Computed values

rev-vdW-DF2 predicts that the band of the O-H stretch of OH bonded to Hf (the 2nd highest in wavenumber of 3 such; one mode per cell) at the reacting site before the step Hf-O-H* + Hf(NMe2)4 → Hf-O-Hf(NMe2)3* + HNMe2 (earlier: HfCl4 binds at O-H and loses Cl as HCl, then H2O replaces the grafted group's Cl with OH, releasing HCl (three times)) on (101)-oriented alpha-cristobalite SiO2 with 4.9 Q3 Si-OH surface sites per nm² (1.6 nm² supercell) (remark: not checked against measurements) has an infrared intensity (per cell, field normal to the surface) of 0.9 km/mol.
DFT (PBEsol) predicts that the band of the Si-N stretch of NH2 bonded to Hf and Si (mixed with the motion of the slab's own bonds; symmetric Si-N stretch of N bonded to Hf and two Si; 5 modes per cell) at the reacting site after the step N-HfCl2(NH2)* + NH3 → N-HfCl(NH2)2* + HCl (earlier: HfCl4 binds at N-H and loses Cl as HCl, then NH3 replaces the grafted group's Cl with NH2, releasing HCl) on β-Si3N4(0001) surface terminated with 6.0 NH2 and 6.0 NH per nm² (1.5 nm² supercell) (remark: not checked against measurements; the product may have lower forms; less sure, as it couples to atoms that were held; rough, from few k-points) has an infrared intensity (per cell, summed over both in-plane directions) of 1100 km/mol.
r2SCAN+rVV10 predicts that the band of the antisymmetric Hf-O stretch of O bonded to three Hf and Ru (the higher in wavenumber of 2 such; one mode per cell) at the reacting site after the step O-H* + RuCp2 → O-Ru(C5H5)* + CpH on HfO2(-111) (monoclinic, hydroxylated, terminal OH 2.3/nm², bridging OH 2.3/nm²) (1.3 nm² supercell) (remark: not checked against measurements; the product may have lower forms; less sure, as it couples to atoms that were held) has an infrared intensity (per cell, field normal to the surface) of 17 km/mol.